Sc3CoCu2 [P4/mmm], (110) surface, 8.9 Å film by PBEsol → E$_{vac}$ − E$_{F}$ 3.6 eV
In$_{5}$GaAs$_{2}$Sb$_{4}$ [Pm], neutral interstitial Sb, 24-site supercell, all Δμ = 0 relative to the elemental phases by PBEsol → formation energy 1.0 eV
In$_{3}$Au$_{3}$PdSn$_{2}$ intermetallic [P3m1], substitutional As impurity at the Sn site (10-fold site), substituted fraction x = 1/8 by HSE06 → density of states within about 0.4 eV of the Fermi energy 0.315 states/eV per atom
GaAl$_{6}$P$_{6}$Sb [Cm] by HSE03 → theoretical max. energy gap near E$_{F}$ 0.265 eV, theoretical E$_{gap}$ (HOMO-LUMO) 0.265 eV
Au$_{5}$Ag$_{6}$Cu intermetallic [Immm], (001) surface, 6.0 Å thin film by PBEsol (remark: doubtful) → density of states within about 0.2 eV of the Fermi energy 0.345 states/eV per atom
Y$_{2}$Ir$_{3}$Zn intermetallic [R$\bar{3}$m] by r2SCAN-L → density of states within about 0.4 eV of the Fermi energy 0.701 states/eV per atom
indium sulfide (In$_{3}$S$_{4}$) [I4$_{1}$/amd], substitutional Ga impurity at the In site (6-fold site), substituted fraction x = 1/12 by r2SCAN → substitution energy 0.3 eV
magnesium copper selenide (MgCu$_{2}$Se$_{2}$), (11-20) film, about 8 Å thick, orientation given in the ordered crystal's axes, with tellurium in place of the outermost selenium by mBEEF → electron affinity (EA) 3.7 eV
Ti$_{5}$NbMo$_{4}$Co$_{2}$ intermetallic [I4/mmm] by r2SCAN+rVV10 → density of states within about 0.4 eV of the Fermi energy 0.899 states/eV per atom, near-E$_{F}$ spin polarization 4.02 %, largest local spin magnetic moment μ$_{spin}$ 1.258 μ_B, ΔE$_{mix}$ vs. P4/mmm Ti$_{3}$Mo$_{2}$Co and P4/mmm Nb$_{3}$Mo$_{2}$Co -39.10 meV atom⁻¹
Y5Ir2, (001) film, about 7 Å thick by HSE06 → density of states within about 0.2 eV of the Fermi energy 0.747 states/eV per atom
Y$_{11}$ScPd$_{2}$Ni$_{2}$ intermetallic [Pm], widely separated impurity pair by r2SCAN → E$_{int}$ of the pair (< 0 for attraction) -0.105 eV
MoPd$_{2}$ intermetallic [I4/mmm] by HSE06 → density of states within about 0.4 eV of the Fermi energy 0.571 states/eV per atom
lanthanum yttrium scandium oxide (La$_{2}$YScO$_{6}$) [P$\bar{6}$m2] by PBEsol → incompressibility 111 GPa
Sr$_{2}$GeTe$_{4}$ [Ama2], neutral Ge monovacancy, 28-site supercell, all Δμ = 0 relative to the elemental phases by HSE06 → formation energy 2.1 eV
ZnMnSiO$_{5}$ [P$\bar{1}$], substitutional Re impurity at the Mn site (site 1 of 2), substituted fraction x = 1/4 by r2SCAN (remark: not the ground state) → net μ$_{spin}$ per cell 12 μ_B, largest local spin magnetic moment μ$_{spin}$ 3.287 μ_B
Th$_{2}$N$_{2}$Se [P$\bar{3}$m1], (11$\bar{2}$0) surface, 4.0 Å thin film by HSE06 → theoretical min. direct gap 2.340 eV
zirconium tantalum carbide (Zr$_{4}$Ta$_{2}$C$_{5}$) [C2/m], (110) surface, 9.3 Å thin film by HSE06 → density of states within about 0.2 eV of the Fermi energy 0.375 states/eV per atom
AgTeF$_{6}$ [Fm$\bar{3}$m], neutral interstitial F, 32-site supercell, all Δμ = 0 relative to the elemental phases by PET-MAD-S 1.6 (machine-learned potential) → formation energy 0.2 eV
TiGeO$_{4}$ [P2$_{1}$2$_{1}$2], substitutional Sb impurity at the Ge site, substituted fraction x = 1/8 by r2SCAN+D3(BJ)+SOC → substitution energy 1.6 eV
NiAlSn intermetallic [F$\bar{4}$3m], neutral Sn monovacancy, 24-site supercell, all Δμ = 0 relative to the elemental phases by SCAN+rVV10 (remark: doubtful: it includes the strain energy of another functional's geometry) → formation energy 3.2 eV
Ca$_{5}$Pt$_{2}$ intermetallic [P$\bar{1}$], substitutional Y impurity at the Ca site (10-fold site), substituted fraction x = 1/20 by r2SCAN → density of states within about 0.4 eV of the Fermi energy 0.561 states/eV per atom
Cs2Cd2Br5Cl [I4/mmm] by LAK → conduction-band effective mass 0.22 mₑ
Ir4Al3Sn3 [P2/m] by OFR2 → density of states within about 0.4 eV of the Fermi energy 0.302 states/eV per atom
Pt$_{3}$S$_{2}$O$_{2}$ [P4$_{2}$32] by SevenNet-l3i5 (machine-learned potential) → cell volume per atom 16 A^3/atom